DFT results

Calculations on the interface between Ir and SiGe(110) with r²SCAN yield an interface energy of -1.11 J m-2.
Calculations on AlGeNi [F4̄3m, no. 216] with r²SCAN yield a ρ of 6.02 g/cm3, a formation energy with respect to competing phases of 30 meV atom⁻¹, a cohesive energy (E_coh) of 4.46 eV per atom and an electronic DOS g(E_F) of 0.33 per eV per atom.
With r2SCAN+rVV10 with HSE06 band edges, we obtain for the PtTeSe/MoTeS vdW heterojunction a ΔE_c (top layer relative to the bottom layer) of 0.177 eV.
Calculations on the SiC₂N₄(100)/RbLuS₂(0001) interface with r2SCAN+rVV10 yield an ideal work of separation of 0.387 J m-2, a smallest cross-interface atomic separation of 2.95 Å and an interfacial dipole of 4.31 eV.
With r2SCAN+rVV10 with HSE06 band edges, we obtain for P4/nmm PrOBr(001) on P42/mnm SnO2(110) (remark: 4f levels left out) a ΔE_v (film relative to the substrate) of 0.579 eV and a ΔE_c (film relative to the substrate) of 3.10 eV.
Calculations on Fm-3m K2SnCl6(111) on Fd-3m Si(111) with r2SCAN+rVV10 yield a smallest cross-interface atomic separation of 2.08 Å.
Calculations on the NdGa₂(101̄1)/PdS₂(001) interface with r2SCAN+rVV10 yield a smallest cross-interface atomic separation of 2.24 Å and an interfacial dipole of -0.957 eV.
Calculations on P6/mmm ScB2(0001) on R-3m Ba3P2O8(0001) with r2SCAN+rVV10 (remark: this method failed a lab check: work of separation) yield an ideal work of separation of 0.448 J m-2.
Calculations on the RbLaO₂(101̄4)/tetragonal HfO₂(100) interface, coincidence cell 2 with r2SCAN+rVV10 with HSE06 band edges yield a ΔE_v (film relative to the substrate) of -0.122 eV and a ΔE_c (film relative to the substrate) of -1.68 eV.
Calculations on WTeSe on PtSSe with HSE06 with r2SCAN's spin-orbit shift yield a calculated band gap E_g of the bottom layer of 2.11 eV and a calculated band gap E_g of the top layer of 1.49 eV.
With r2SCAN with HSE06 band edges, we obtain for an Ir₃Ba gate on a-Al₂O₃ (remark: a learned potential made the glass; doubtful) a p-type barrier height of 4.92 eV.
With r2SCAN+rVV10, we obtain for the Au(111)/YCrO₃(100) interface (remark: this method failed a lab check: work of separation) an ideal work of separation of 1.01 J m-2.
Calculations on the HfS₂(0001)/Bi₂Ti₄O₁₁(201̄) interface with r2SCAN+rVV10 with HSE06 band edges yield a ΔE_v (film relative to the substrate) of 1.06 eV and a ΔE_c (film relative to the substrate) of -0.656 eV.
With r2SCAN+rVV10 with HSE06 band edges, we obtain for the Ba₂ZrO₄(001)/hexagonal MoTe₂(0001) interface a ΔE_v (film relative to the substrate) of -0.439 eV and a ΔE_c (film relative to the substrate) of 2.96 eV.
Calculations on the CuBSe₂(110)/Ge₂Sb₂Te₅(0001) interface with r2SCAN+rVV10 yield an ideal work of separation of 0.256 J m-2, a smallest cross-interface atomic separation of 3.49 Å and an interfacial dipole of -0.0572 eV.
With r2SCAN+rVV10, we obtain for the Ti₂C(111)/CaAl₄O₇(100) interface (remark: this method failed a lab check: work of separation) an ideal work of separation of 2.40 J m-2.
With r2SCAN+rVV10, we obtain for the RbBr(110)/Sc₂O₃(110) interface an ideal work of separation of 0.530 J m-2, a smallest cross-interface atomic separation of 2.71 Å and an interfacial dipole of -0.355 eV.
With r2SCAN+rVV10 with HSE06 band edges, we obtain for Nb(100)/NdOBr(001) (remark: this method failed a lab check: a barrier's change between two metals on one substrate; 4f levels left out) an n-type barrier height of 1.22 eV and a p-type barrier height of 4.27 eV.
Calculations on Fm-3m BaO(100) on I-4 Cu2ZnSnS4(001), fit 2 with r2SCAN+rVV10 yield an ideal work of separation of 1.15 J m-2, a smallest cross-interface atomic separation of 1.88 Å and an interfacial dipole of -2.72 eV.
Calculations on the Ge₂ON₂(100)/BaZnF₄(110) interface with r2SCAN+rVV10 yield an ideal work of separation of 1.92 J m-2, a smallest cross-interface atomic separation of 1.76 Å and an interfacial dipole of 2.61 eV.
Calculations on the HoAuSn(110)/CuGaS₂(101) interface with r2SCAN+rVV10 with HSE06 band edges (remark: 4f levels left out) yield a ΔE_v (film relative to the substrate) of 1.23 eV and a ΔE_c (film relative to the substrate) of -0.910 eV.
With r2SCAN+rVV10, we obtain for the Mo₀.₅W₀.₅Se₂/WSe₂ vdW heterojunction an interlayer binding energy of 17.5 meV/Å^2, an interlayer distance d of 3.54 Å and an interfacial dipole of 0.0298 eV.
Calculations on I41/amd Sn(100) on P6/mmm SrAg5(0001) with r2SCAN+rVV10 yield an ideal work of separation of 1.65 J m-2, a smallest cross-interface atomic separation of 2.95 Å and a contact potential difference Φ(film) − Φ(substrate) of 0.574 eV.
With r2SCAN+rVV10, we obtain for monolayer GaTe/Sc(0001) (remark: the sheet didn't stay whole) an unrelaxed work of separation W_sep of 2.86 J m-2, a monolayer–substrate separation of 2.32 Å, a contact work function of 3.52 eV and a VL shift on addition of the two-dimensional layer of 0.911 eV.